First-principles data

1. an O dangling bond (backed by one Hf) with Cl in place of the O near the interface of amorphous HfO2 on monolayer WSe2, 1.3 Å into the amorphous HfO2 from interface 1: HSE06+D3(BJ) (remark: one site in one model; not checked against measurements) passivation reaction energy (negative if exothermic) exchanging atoms with Cl2 molecules and O2 molecules (Fermi level at mid-gap of monolayer WSe2) -0.88 eV